First-principles data

Compound & Space group & Case & Theory & Remark & Result \\
\hline
Ba$_{3}$Sr$_{3}$BiSb$_{2}$Cl$_{3}$ & No. 8 & - & DFT-r2SCAN & - & reciprocal of the direction-averaged inverse hole effective mass 0.618 m_0; Voigt–Reuss–Hill shear modulus 9.46 GPa; E$_{Hill}$ 24.74 GPa; mixing enthalpy with respect to R3m BaSrSbCl and R3m BaSrBiCl -0.081 meV per atom; ν (Hill average) 0.308; speed of sound (longitudinal, polycrystalline) 2.751 km s⁻¹ \\
CaMgGe4O10 & Pmc21 & - & DFT-r2SCAN & doubtful & reciprocal of the direction-averaged inverse hole effective mass 2.249 m_0 \\
HfS$_{2}$ & No. 166 & - & DFT (LDA) & - & reciprocal of the direction-averaged inverse hole effective mass 0.643 m_0 \\
trigonal Cs2I6Th & P-3m1, trigonal & - & SOGGA & doubtful & reciprocal of the direction-averaged inverse hole effective mass 1.184 m_0 \\
Ga$_{2}$Te$_{5}$ & No. 36 & atomically thin sheet, 2-layer stack & DFT (LDA) & - & reciprocal of the direction-averaged inverse hole effective mass 0.393 m_0 \\
GaAlNSb & No. 9 & - & optB88-vdW & doubtful & reciprocal of the direction-averaged inverse hole effective mass 1.561 m_0 \\
AsNbO$_{4}$ & No. 2 & atomically thin sheet, 1L & rVV10 & - & reciprocal of the direction-averaged inverse hole effective mass 2.199 m_0 \\
Cs2I3Br & Cm & - & mTASK & doubtful & reciprocal of the direction-averaged inverse hole effective mass 1.479 m_0 \\
Al$_{3}$In$_{2}$As$_{2}$Sb$_{3}$ & No. 8 & - & DFT-PBEsol & - & reciprocal of the direction-averaged inverse hole effective mass 0.106 m_0; mixing enthalpy with respect to Cm In$_{5}$As$_{2}$Sb$_{3}$ and Cm Al$_{5}$As$_{2}$Sb$_{3}$ 3.899 meV per atom \\
Ge$_{2}$SeO$_{3}$ & No. 4 & - & DFT-r2SCAN & doubtful & reciprocal of the direction-averaged inverse hole effective mass 3.128 m_0 \\
orthorhombic GeLi2S4Zn & Fmm2, orthorhombic & - & BLYP+D3 & doubtful & reciprocal of the direction-averaged inverse hole effective mass 1.386 m_0 \\
YBiMo$_{2}$N$_{6}$ & No. 15 & - & DFT-r2SCAN & - & reciprocal of the direction-averaged inverse hole effective mass 0.937 m_0; median optical excitation energy 4.782 eV; mixing enthalpy with respect to C2/c YMoN$_{3}$ and C2/c BiMoN$_{3}$ -9.398 meV per atom \\
Ra$_{4}$Mg$_{4}$Sb$_{3}$PH$_{4}$ & No. 156 & - & DFT-r2SCAN & doubtful & reciprocal of the direction-averaged inverse hole effective mass 0.554 m_0 \\
Sc$_{2}$Ge$_{2}$Se$_{5}$ & No. 8 & - & DFT-r2SCAN & - & reciprocal of the direction-averaged inverse hole effective mass 0.317 m_0 \\
Cd$_{3}$Zn$_{3}$S$_{4}$Se$_{2}$ & No. 5 & - & DFT-r2SCAN & - & reciprocal of the direction-averaged inverse hole effective mass 0.348 m_0 \\
La$_{2}$AgP$_{2}$O & No. 12 & - & r2SCAN+D3(BJ) & - & reciprocal of the direction-averaged inverse hole effective mass 0.628 m_0 \\
CuAgB$_{2}$C$_{8}$N$_{8}$ & No. 216 & - & WC & doubtful & reciprocal of the direction-averaged inverse hole effective mass 6.968 m_0 \\
InGaSTe & No. 160 & atomically thin sheet, 1L & r2SCAN+D3(BJ) & - & reciprocal of the direction-averaged inverse hole effective mass 0.220 m_0 \\
Sr$_{5}$PbTe$_{6}$ & No. 162 & - & DFT-PBEsol & - & reciprocal of the direction-averaged inverse hole effective mass 0.558 m_0; Voigt–Reuss–Hill shear modulus 19.83 GPa; E$_{Hill}$ 50.37 GPa; highest Γ-point phonon frequency of the simulation cell 156.5 cm-1; mixing enthalpy with respect to P63/mmc SrTe and P63/mmc PbTe 5.280 meV per atom; ν (Hill average) 0.270 \\
NaSnBr3 (sodium tin tribromide) & No. 36 & 2D form, 1 layer & rVV10 & - & reciprocal of the direction-averaged inverse hole effective mass 1.014 m_0 \\
BeCdSSe & P3m1 & - & mTASK & - & reciprocal of the direction-averaged inverse hole effective mass 0.546 m_0 \\
Ru2OsP12 & P1 & - & DFT-r2SCAN & doubtful & reciprocal of the direction-averaged inverse hole effective mass 0.585 m_0 \\
Rb$_{4}$HfTe$_{4}$ & No. 121 & - & N12 & doubtful & reciprocal of the direction-averaged inverse hole effective mass 3.395 m_0 \\
In$_{3}$Ga$_{2}$AsSb$_{4}$ & No. 44 & - & DFT-HSE06 & doubtful: the gap is so narrow that the bands may be inverted & reciprocal of the direction-averaged inverse hole effective mass 0.049 m_0 \\
SrPb$_{4}$Se$_{5}$ & No. 71 & - & DFT-PBEsol & - & reciprocal of the direction-averaged inverse hole effective mass 0.176 m_0 \\
ordered In$_{0.8}$Al$_{0.2}$N & No. 8 & - & DFT-r2SCAN & - & reciprocal of the direction-averaged inverse hole effective mass 0.167 m_0 \\
Ba$_{4}$Cd$_{4}$P$_{4}$Br$_{3}$Cl & No. 160 & - & rev-vdW-DF2 & doubtful & reciprocal of the direction-averaged inverse hole effective mass 0.366 m_0 \\
AlInV$_{2}$O$_{8}$ & No. 12 & - & DFT-r2SCAN & doubtful & reciprocal of the direction-averaged inverse hole effective mass 2.038 m_0 \\
YHBrI & No. 164 & atomically thin sheet, 3-layer stack & r2SCAN+D3(BJ) & - & reciprocal of the direction-averaged inverse hole effective mass 0.999 m_0 \\
Ag$_{2}$HgSiOTe$_{3}$ & No. 8 & - & DFT-PBEsol & doubtful: the gap is so narrow that the bands may be inverted & reciprocal of the direction-averaged inverse hole effective mass 0.301 m_0 \\
tetragonal Zn4SSePoTe & I-4, #82 & - & DFT-HSE06 & - & reciprocal of the direction-averaged inverse hole effective mass 0.234 m_0 \\
MnAs2F12 & P-1 & - & DFT-HSE06 & doubtful & reciprocal of the direction-averaged inverse hole effective mass 6.292 m_0 \\